Compound  Space group  Functional  Result
RuP3O9  P21/c, No. 14  r2SCAN  bulk over shear modulus 1.47; longitudinal sound speed 5.74 km/s; transverse sound speed 3.43 km/s; mean sound speed 3.80 km/s; Debye temperature 457 K; minimum lattice thermal conductivity 1.1 W/(m K)
NiRuS4  P21/c, No. 14  r2SCAN  mean Bader charge (Ni) 0.78 e; mean Bader charge (Ru) 0.68 e; mean Bader charge (S) -0.36 e